First-principles data

With DFT (PBEsol), we obtain for Pb2BiF7 (space group Cm) a formation enthalpy of -2.35 eV atom⁻¹.

With VASP (PBEsol with hybrid band edges), we obtain for 4H-SiC, doped with 10^20.5 cm⁻³ Al, grown at 1725 °C with anion share 0.9 and 10^−1 bar of hydrogen (remark: hydrogen from H2 or its compound with the anion, whichever gives it the lower chemical potential) a log10 of the hole concentration in cm⁻³ of 17.65, a compensating charge density (log10 of the value in cm⁻³) of 19.2 and a dopant supersaturation of 0.520 eV.

With our DFT code (PBE) with saddles, we obtain for copper–zirconium alloy (Zr content: 0.41%, grain size: 30 nm, boundary type: Σ5(310)) an activation energy for self-diffusion in the solute-decorated grain boundary of 1.35 eV, a solute concentration within the grains of 0.027 at%, a segregation energy ΔE_seg of -1.63 eV and a log₁₀(t_f/h) of 6.25.

With RPBE, we obtain for a (010) slab of W7B2 (space group Cmmm) a non-dissociative N2 adsorption energy with the RPBE functional of -0.32 eV.

Calculations on MoS2:Nb ([Nb] = 10^19.8 cm⁻³, growth temperature 1100 °C, anion share 0.85) with our DFT code (r2SCAN) (remark: in holes, at the solubility limit) yield a base-10 logarithm of the doping limit per cm³ of 20.89.

With r2SCAN+rVV10, we obtain for Tl3TaS4 (space group I-43m) a net spin moment of 0.00 Bohr magnetons per atom.

With DFT (r2SCAN), we obtain for hexagonal magnesium boronitride a formation enthalpy of -1.04 eV atom⁻¹.

With our DFT code (PBE), we obtain for TaC on six monolayers of AlN on GaN strained by +0%, with In in channel monolayer 6 (remark: planes in order from the GaN) a sheet electron density of 1.95 10¹²/cm², an average barrier height of 2.12 eV, a smallest out-of-plane buckling of a nitride atomic layer of 0.59 Å, a 2DEG depth z_2DEG of 12.6 Å and an energy splitting between quantized subbands of 0.818 eV.

With DFT (r2SCAN), we obtain for a (10-12) slab of AcPdGe (space group P63/mmc) an E_vac − E_F of 3.56 eV.

With B3LYP-D3(BJ), we obtain for HF in the presence of O=C(O)C(F)(F)Cl at 15000 Pa and 170 °C (remark: the pressure is the additive's, beside 1,000 Pa of HF) a saddle point energy for additive-assisted oxide etching of 0.22 eV.

Calculations on the (0001) surface of BaTh2Au3Si3 (space group P-6m2) with DFT (PBE) yield an E_vac − E_F of 1.64 eV.

With DFT (PBE), we obtain for NbSiS (space group Immm) a density ρ of 5.12 g/cc, an energy relative to the most stable decomposition products of 187 meV/atom, an E_coh of 5.53 eV atom⁻¹ and a density of states at the Fermi energy of 0.15 per eV per atom.

Calculations on PdP2O6 (space group Pmna) with hybrid DFT (HSE06) yield a calculated min. direct gap of 4.10 eV.

Calculations on GaP with 28% GaAs, doped with 10^17 cm⁻³ Be, grown at 900 °C with anion share 0 with our DFT code (r2SCAN) (remark: in holes, at the solubility limit) yield a base-10 logarithm of the doping limit per cm³ of 19.55.

With DFT (r2SCAN), we obtain for NiGa2 (space group Fm-3m) a formation enthalpy of -0.32 eV atom⁻¹.

With DFT (r2SCAN), we obtain for LiGa2Te4 (space group P-3m1) a mean atomic volume of 30.4 Å^3/atom.